## BaZrO3 (perovskite, 8 f.u. cell, 1 La in place of Ba, 1 N in place of O), lowest-energy config. found, stress = 0, SG C2, pseudocubic a ≤ b ≤ c
PBEsol on r2SCAN+rVV10 geometries results
remark: not checked against measurements
average Born effective charge of N along the a axis: -2.78 e
mean Born charge of nitrogen in the b direction: -2.78 e
average Born effective charge of N along the c axis: -5.48 e